Task: estimate the DD-r²SCAN result for a vacant O site (VO) in ferroelectric orthorhombic HfO2 (O site, CN = 4 (Hf), d_avg = 2.18 Å, M = 1 μB (q = +1), 0 μB (q = 0), metastable at q = +1) (remark: such values missed their lab check).
Answer: classical (Franck-Condon) emission energy for radiative electron capture at charge +1 1.51 eV, vertical absorption energy for exciting an electron from the defect at charge 0 to the conduction band 3.61 eV, vertical transition energy for radiative hole capture, initial charge state 0 3.27 eV and optical ionization energy (vertical) for hole detrapping from charge +1 5.37 eV

Q: What does HISS give for Re on the Si site (ReSi) in β-Si3N4 (total spin moment of 0 μB in the -1 charge state and 1 μB in the -2 charge state, with a metastable structure in the -2 charge state) (remark: one charge is never the lowest (negative U); such values missed their lab check)?
A: The classical (Franck-Condon) emission energy for radiative electron capture at charge -1 is 0.20 eV, the vertical absorption energy for exciting an electron from the defect at charge -2 to the conduction band is 1.97 eV, the vertical transition energy for radiative hole capture, initial charge state -2 is 4.66 eV and the optical ionization energy (vertical) for hole detrapping from charge -1 is 6.43 eV.

Task: estimate the HISS result for Ag on the Ga site (AgGa) in wurtzite GaN (N↑ − N↓ equivalent to 2 μB at q = 0 and 1 μB at q = -1) (remark: such values missed their lab check).
Answer: classical (Franck-Condon) emission energy for radiative electron capture at charge 0 2.12 eV, vertical absorption energy for exciting an electron from the defect at charge -1 to the conduction band 3.02 eV, vertical transition energy for radiative hole capture, initial charge state -1 1.03 eV and optical ionization energy (vertical) for hole detrapping from charge 0 1.94 eV

Task: estimate the HISS result for a vacancy of Si next to interstitial H in diamond cubic Si [Fd-3m] (net spin 0 μB at charge +1 and 1 μB at charge 0) (remark: such values missed their lab check).
Answer: classical (Franck-Condon) emission energy for radiative electron capture at charge +1 1.07 eV, vertical absorption energy for exciting an electron from the defect at charge 0 to the conduction band 1.31 eV, vertical transition energy for radiative hole capture, initial charge state 0 0.11 eV and optical ionization energy (vertical) for hole detrapping from charge +1 0.36 eV

Q: What does DD-r²SCAN give for Mg on the Si site (MgSi) in α-quartz SiO2 (N↑ − N↓ equivalent to 1 μB at q = +1 and 0 μB at q = 0) (remark: it has rearranged away from the named sites; the same atoms are lower as another defect; such values missed their lab check)?
A: The classical (Franck-Condon) emission energy for radiative electron capture at charge +1 is 5.79 eV, the vertical absorption energy for exciting an electron from the defect at charge 0 to the conduction band is 9.24 eV, the vertical transition energy for radiative hole capture, initial charge state 0 is 1.34 eV and the optical ionization energy (vertical) for hole detrapping from charge +1 is 4.79 eV.